Simulation summary

triply charged cation [Fe(C₆H₅N₃)₂(H₂O)₄]³⁺ in water, octahedral, sextet, ligand bound by 2 ring N, protonated at ring N ×2; ligand, in any protonation state: benzotriazole by B3LYP-D4/C-PCM with 12 explicit outer waters => average Fe–N(ring) bond length 2.130 Å, average Fe–OH₂ bond length 2.032 Å, number of H-bonds donated to outer-shell waters 10, hydrogen-bond number NHB (donor: outer waters, acceptor: solute) 3